1. W(110)-(2×1) with 0.5 ML of O in threefold hollow sites, Hf atom (in Cl3Hf; bonded to 3 Cl, and to 2 O of the surface) of reacted HfCl4 (split into Cl3Hf (on O and W) and Cl (on W)), coverage 0.88 per nm²: r²SCAN on r²SCAN+rVV10 geometries (remark: other products may be lower) ground-state partial charge on Hf from Bader analysis 2.35 e, q_Bader(Hf) with the core hole (hole charge included) 2.18 e, Bader electron gain ΔN of the adsorbate in response to core ionization (overestimates the transferred charge) 0.95
2. antipolar Pbca Hf0.5Zr0.5O2 (100) slab in vacuum (6 cation layers), indexed on a 10.0 × 5.2 × 5.1 Å cell, Hf and Zr in alternate planes, with 1 HF taken up on each face per 27 Å² cell: r²SCAN+rVV10 (remark: not checked against measurements) average cation Bader charge in cation layer 1 from the surface (averaged over both surfaces) 2.65 e, average cation Bader charge in cation layer 2 from the surface (averaged over both surfaces) 2.66 e, average cation Bader charge in cation layer 3 from the surface (averaged over both surfaces) 2.67 e
3. bare hexagonal La2O3(0001), C atom (in C5H7O2; bonded to 3 H and C; one of 2 alike) of reacted acetylacetone (enol) (split into C5H7O2 (on La) and H (on O)), coverage 0.83 per nm²: PBEsol ΔSCF on r²SCAN+rVV10 geometries (remark: not checked against measurements; other products may be lower; a little less sure, as it converged slowly) core-level C 1s binding-energy shift relative to C bonded to 3 H and C in gaseous Hacac, a mean over 2 such atoms -1.17 eV
4. substrate-free HfO2 film 5 cation layers thick, cut parallel to the (111) plane of the non-polar Pbcn crystal, indexed on a 4.9 × 5.7 × 5.2 Å cell, at -3% biaxial strain, bare: r²SCAN+rVV10 (remark: not checked against measurements; it may have no barrier to the lower form; only metastable) absolute in-plane polar displacement of the cations with respect to the anions at mid-film 0.167 angstrom, abs. OOP polar displacement, cations vs. anions, film center 0.012 angstrom
5. the aqueous cleavage of the Si-N bond of Si(NH2)2F-N(SiH3)2 (a cluster model of silicon nitride) by HO2⁻ (keeping its O-O bond), 3 further explicit waters, etchant at 1 mol/L, associative path: ωB97M-V/SMD//B3LYP-D4 (remark: this method missed its lab check) electronic energy change on forming the reactant complex from the isolated reactants -36.7 kJ mol⁻¹, electronic energy of TS1 (Si–O bond formation and H transfer) relative to the separated reactants -28.5 kJ mol⁻¹, electronic energy of intermediate 1 (adduct) referenced to the infinitely separated reactants -94.0 kJ mol⁻¹, electronic energy of TS2 (H transfer) relative to the separated reactants -72.7 kJ mol⁻¹, ΔE_elec of INT2 (adduct) vs. separated reactants -91.0 kJ mol⁻¹, electronic energy of the third transition state relative to the separated reactants (Si-O forms and 2 H transfers) -41.5 kJ/mol
6. reaction H2* → 2 H* on Al-terminated γ-TiAl(110) precovered with 11.0 Cl per nm², 1.37 nm² cell: optB88-vdW//rev-vdW-DF2 (remark: the same calculation in rev-vdW-DF2 missed its lab check on clean surfaces' barriers; the surface itself rearranges; the layer rearranges into a lower form than its reference; the layer has a lower arrangement that the search missed; the barrier may be too high, as the path starts above the reactants' lowest state; counts from the reactant's rearranged layer; the top may be too high, as its layer is in a higher form than the reactant's; may include a further rebuilding of the surface; the layer is metastable; the saddle is mainly another motion than the bond's breaking) activation barrier relative to the adsorbed reactant 1.77 eV
7. bilayer of MoSiGeN4 (N-Si-N-Mo-N-Ge-N from the bottom) on WSi2N4 in AbBcBbA CaAbAaC stacking, sites lettered from the bottom, anions in capitals, strained to a common lattice: rev-vdW-DF2 (remark: not checked against measurements) valence band maximum with respect to the top-surface vacuum level -5.975 eV, conduction band edge with respect to the vacuum level above the slab -4.521 eV
8. non-polar orthorhombic (Pbcn) HfO2 with Se on 3.12% of the anion sites, stress-free, Hf32O62Se2 cell: r²SCAN+rVV10 (remark: not checked against measurements) short lattice constant of the pseudocubic cell 4.962 angstrom, bpc (apc ≤ bpc ≤ cpc) 5.229 angstrom, pseudocubic long-axis length 5.726 angstrom
9. InP in F-43m, Be on In's site at the P core of the Lomer edge dislocation, Burgers vector 1/2⟨110⟩, line along ⟨110⟩, glide plane (001), core structure: 5/7 ring, one defect per 16.7 Å of line: r²SCAN (remark: the crystal between the cell's cores is strongly sheared) shortest interatomic distance from Be in the bulk crystal (charge state -1) 2.26 angstrom, Löwdin atomic charge on Be in the bulk (q = -1) 1.37 e
10. clean anatase TiO2(101) surface, Cl atom (bonded to Cl, and to Ti of the surface) of intact adsorbed Cl2, coverage 0.86 per nm²: PBEsol ΔSCF on r²SCAN+rVV10 geometries (remark: its lab check passed, but had no case like this; less sure, as electrons probably drifted into a level that the hole pulls down) Cl 2p3/2 BE (vs. E_vac of the adsorbate-free surface, one-point calibration to experiment) 206.68 eV
11. otherwise H-passivated Si(001)-2×1 surface with rebonded SB steps, reaction GeCl4(g) → GeCl3* + Cl* (dissociative adsorption) at the two atoms of the upper terrace's last dimer (bare Si and bare Si), 4.73 nm² cell: transition-state theory on HSE06-D3(BJ)//r²SCAN+rVV10 with a ωB97M-V cluster correction (remark: r2SCAN+rVV10 missed its lab check on barriers) log10 of the rate in s⁻¹ per unoccupied site for gas-phase reactant at 1 Torr crossing the barrier at 400 °C 2.7, log10 of the rate in s⁻¹ per unoccupied site for gas-phase reactant at 1 Torr crossing the barrier at 600 °C 2.5, log10 of the rate in s⁻¹ per unoccupied site for gas-phase reactant at 1 Torr crossing the barrier at 800 °C 2.5, log10 of the rate in s⁻¹ per unoccupied site for gas-phase reactant at 1 Torr crossing the barrier at 1000 °C 2.4, log10 of the rate constant in s⁻¹ from the adsorbed state at 400 °C 10.3, log10 of the rate constant in s⁻¹ from the adsorbed state at 600 °C 10.8
12. Ge, S-vacancy complex, in its lowest form at each charge: DD-r²SCAN lowest diagonal component of the elastic dipole tensor in its principal axes, for charge state -1 and a Fermi level at the valence band edge (positive if it swells the crystal) -14.8 eV, elastic dipole tensor, middle principal component, q = -1, EF at VBM, positive if the defect expands the lattice -6.1 eV, highest principal component of the elastic dipole tensor, P_max (charge state -1, Fermi level at the valence band maximum, positive for expansion of the host) -1.6 eV
13. a shorted capacitor of polar (Pca21) Hf0.5Zr0.5O2 (001) between Ti-ended TiN(111) electrodes, 8 cation planes thick, ordered alloy, rock-salt TiN strained to fit the film, abrupt single-domain model, polarization counted from cubic fluorite, with Ta in place of all the outermost cations and 1/2 O added for each outermost cation at its top interface, polarized away from the top interface, at the interface that the polarization points away from: r²SCAN+rVV10 (remark: not checked against measurements; the film became distorted at an interface; the film reconstructed here) areal density of contacts between oxygen in the film and titanium in the electrode 34.1 per nm², min. contact length (film O to electrode Ti) 2.04 angstrom, average contact length d_avg from oxygen in the film to titanium in the electrode 2.15 angstrom, areal density of contacts between tantalum in the film and titanium in the electrode 22.7 per nm², min. contact length (film Ta to electrode Ti) 2.83 angstrom, average contact length d_avg from tantalum in the film to titanium in the electrode 3.17 angstrom
14. diamond (C), substitutional Cd impurity, net spin 3 μB at charge +1 and 2 μB at charge 0: HISS offset ΔQ of the potential energy curve minima for charge states +1 and 0 0.60 amu^½ Å, largest atom displacement on changing charge state, +1/0 0.04 angstrom
15. amorphous oxide of In and Zn in the atomic ratio 1:2, O atom (bonded to 3 In and 1 Zn at 1.99 to 2.32 Å), defect-free, quenched sample 5: LAK on r²SCAN geometries (remark: such values missed their lab check; a learned potential made the glass; the sign means little, as η is near 1) ¹⁷O quadrupole coupling C_Q (eQV_zz/h) -3.56 MHz
16. step Ta(N(CH3)2)5(NH3)* -> Ta(N(CH3)2)4(NH3)* + N(CH3)2* on the N-terminated ε-TaN(10-11) slab: harmonic transition-state theory on rev-vdW-DF2 (remark: this method missed its lab check on barriers) decadic logarithm of the forward rate coefficient in s⁻¹ at 200 °C 12.6, decadic logarithm of the forward rate coefficient in s⁻¹ at 300 °C 12.6, decadic logarithm of the forward rate coefficient in s⁻¹ at 400 °C 12.6, log10 of the reverse rate constant in s⁻¹ at 300 °C, per site at unit coverages -12.0
17. GaN, substitutional Fe impurity at the Ga site paired with a substitutional Ca impurity at the Ga site, charge 0, spin 2, about Cs symmetry, nucleus: Ga with 4 N at 1.92 to 1.96 Å, 3.25 Å from the atom with the most spin, mean of 2 alike: PBEsol on HSE06 geometries Voronoi spin population of the atom 0.022 electrons
18. Ta5N6 in P63/mcm, C migration by the interstitial mechanism, at rest C takes a site of N and pushes that atom out, in the fastest direction, within the (001) plane: PBEsol + harmonic transition-state theory on rescaled r²SCAN geometries and vibrations (remark: not checked against measurements; the real crystal is probably full of vacancies, unlike this ideal one; most of the impurity would be trapped at vacancies, so a measured diffusivity would be lower) log10 of the diffusion coefficient in m²/s at 100 °C -50.1, log10 of the diffusion coefficient in m²/s at 400 °C -30.1, log10 of the diffusion coefficient in m²/s at 800 °C -20.8, effective activation energy of diffusivity, −kB d(ln D)/d(1/T), at 400 °C 3.32 eV, common logarithm of the diffusion frequency factor D₀ in m²/s at 400 °C -5.2
19. O vacancy complexed with added hydrogen near the interface of a SiO2 film with its Si(001) substrate, 0.5 Å into the amorphous SiO2 from interface 1: HISS (remark: one site in one model; the passivant doesn't stay bonded at the defect; its rebonding leaves an atom further out short of a bond; not checked against measurements) hydrogen binding energy (positive when bound, relative to the free atom) for a charge-conserving reaction at q = +2 1.28 eV
20. Y/Mo co-doped tetragonal Hf0.5Zr0.5O2 (P42/nmc) with 12.5% Y and 6.25% Mo on the cation sites, stress-free, one quasi-random Hf13Zr13Y4Mo2O64 cell: r²SCAN+rVV10 (remark: the tetragonal cell is distorted, and is tetragonal only on average) density ρ 7.759 g/cm^3, effective polar vibrational mode frequency 246 cm^-1
21. (001)-oriented ferroelectric KNbO3 film (P4mm) sandwiched between short-circuited rhodium-terminated RhAl(001) electrodes, 16 cation planes thick, ending in NbO2 below and KO above, CsCl-type RhAl strained to fit the film, abrupt single-domain model, polarized toward the top interface, reached by spontaneous reversal from the opposite polarity: LDA on r²SCAN+rVV10 geometries (remark: not checked against measurements; the electrode is strained by up to 5.6%; sensitive to the k-mesh; carriers spilled into the film in r2SCAN+rVV10, so barriers and fields reflect a pinned band edge, not the interface) internal electric field along the film normal (positive along the polarization) -0.5 MV/cm
22. amorphous Ga-Zn oxide (Ga:Zn = 5:1), Zn atom (bonded to 4 O; 2.52 Å from the defect) at interstitial H (charge +1; as a hydroxyl; nearest metals Ga at 2.4 Å, Zn at 2.5 Å, Ga at 3.0 Å, Ga at 3.1 Å and Ga at 3.2 Å): LAK on r²SCAN geometries (remark: such values missed their lab check; a learned potential made the glass) ⁶⁷Zn NMR quadrupolar coupling parameter C_Q 22.7 MHz
23. GaP (F-43m) with Tl on 3.12% of the Ga sites (7.7×10²⁰ cm⁻³), periodic array of neutral dopants, at the undoped r2SCAN lattice, no spin-orbit coupling: r²SCAN (remark: not checked against measurements) calculated undoped band-gap energy Eg0 1.850 eV, calculated E_LUMO − E_HOMO of the doped cell over the sampled k-points 1.815 eV
24. amorphous oxide with a metal composition of In:Ga:Zn = 1:2:1, Ga atom (bonded to 5 O; 3.65 Å from the defect) at an O vacancy holding one H (charge -1; as H on metal; the missing O was bonded to 1 In and 2 Ga; nearest metals Ga at 1.9 Å, In at 2.0 Å, Ga at 2.5 Å, Zn at 2.7 Å and In at 3.1 Å): r²SCAN (remark: such values missed their lab check; a learned potential made the glass; metals trap two of the electrons, and in HSE06 such forms are almost never as stable as charge +1; includes a lasting rearrangement of the glass) ⁷¹Ga C_Q -9.1 MHz, EFG asymmetry parameter η 0.32